Simulation summary

formula	symmetry	system	functional	result
LaYN2	Pna21	(210) surface	r2SCAN	surface energy 1.04 J/m2
ZnCu2Ir	P4/nmm, #129	-	r2SCAN	net magnetic moment 0.00 μB/atom
Ga2Ti2O	R-3m, #166	-	r2SCAN	density 6.10 g/cm³; energy above competing phases 229 meV/atom; cohesive energy 4.77 eV/atom; states at Fermi level 0.71 per eV per atom
CeBa2N2	R-3m, #166	-	r²SCAN+rVV10	density 5.84 g/cm³; energy above competing phases 36 meV/atom; cohesive energy 4.72 eV/atom; states at Fermi level 0.81 per eV per atom